crystal  space group  method  remark  result
MnO2  No. 60  a study of an altermagnet's splitting in HSE06 (with r2SCAN's k-mesh correction)  from a coarse k-mesh  average altermagnetic spin splitting (HSE06) 0.065 eV
Mo2O3  R-3c  HSE06 hybrid DFT  -  net magnetic moment μ 0.00 Bohr magnetons per atom
Ag2ZnSiS4  No. 1  r2SCAN meta-GGA  -  net magnetic moment μ 0.00 Bohr magnetons per atom
Hg5Ga2S8  No. 119  G0W0 from r2SCAN (with r2SCAN's spin-orbit coupling added)  -  calculated direct QP gap (G₀W₀+SOC) 1.60 eV; calculated G₀W₀+SOC gap difference E_g(direct) − E_g(fundamental) 0.02 eV